{"formula": "ScGe2SbTe6", "sg": "R3, rhombohedral", "case": "temperature: 300", "xc": "Boltzmann equation in r2SCAN+rVV10", "mean lattice thermal conductivity at 300 K by the Boltzmann equation in r2SCAN [W/(m K)]": 3.07, "lattice thermal conductivity in its worst direction at 300 K by the Boltzmann equation in r2SCAN [W/(m K)]": 1.02, "ratio of the best direction's lattice thermal conductivity to the worst's at 300 K by the Boltzmann equation in r2SCAN": 4.00, "mean width of the phonons, as a share of their frequency, at 300 K by the Boltzmann equation in r2SCAN [%]": 1.20, "share of the lattice thermal conductivity that is tunnelling between modes at 300 K by the Boltzmann equation in r2SCAN [%]": 2.00}
{"formula": "Zn2SiS2", "sg": "Cm, monoclinic", "case": "(2 0 1) slab", "xc": "r2SCAN", "remark": "may be polar", "surface energy [J/m²]": 1.0}